[r²SCAN ΔSCF on r²SCAN+rVV10 geometries] hydroxylated α-Al2O3(0001), with 15.3 bridging OH per nm², surface O atom (bonded to 2 Al, and to Al of the adsorbate; accepting an H bond from O; 0.1 Å above the adsorbate-free surface's top heavy atom) beside the adsorbed product of the step O-AlEt2* + H2O → O-AlEt(OH)* + C2H6 (earlier: AlEt3 monomer binds at O-H and loses Et as C2H6), coverage 0.73 per nm² (remark: its lab check passed, but had no case like this; the product may have lower forms): O 1s binding energy (referenced to the vacuum level of the adsorbate-free surface, calibrated to one measured line) = 534.15 eV, O 1s chemical shift referenced to the substrate's own O 1s line = -0.09 eV, initial-state contribution to the substrate-referenced oxygen 1s binding-energy shift = -0.44 eV, screening component of the substrate-referenced oxygen 1s binding-energy shift = 0.35 eV